Calculated properties

DFT (r2SCAN) run on CsTi24O6N21 (C2/m) finished: incompressibility = 142 GPa
DFT (r2SCAN) run on rhombohedral intermetallic ScTi2Tc4 (No. 166), (10-11) surface finished: surface formation energy = 2.76 J/m^2
DFT (r2SCAN) run on tetragonal LaNi9Ge2 (lanthanum nickel germanide) (No. 141) finished: magnetic moment per atom = 0.00 μ_B/atom
r2SCAN+rVV10 run on monoclinic K4MgS3 (potassium magnesium sulfide) (No. 12) finished: ΔE_f = -1.33 eV atom⁻¹
DFT (r2SCAN) run on rhombohedral intermetallic CaNd2Pt2 (No. 148) finished: ΔE_f = -1.02 eV atom⁻¹
r2SCAN+rVV10 run on Rb2VSe3 (C2/m) finished: magnetic moment per atom = 0.00 μ_B/atom
hybrid DFT (HSE06) run on tetragonal GeS2 (germanium disulfide) (No. 137) finished: calculated smallest direct band-gap energy E_g,dir = 2.46 eV
r2SCAN+rVV10 run on rhombohedral Ba3Sc8In3S16 (barium scandium indium sulfide) (No. 166) finished: shear elastic modulus = 32 GPa, Young's modulus of elasticity = 79 GPa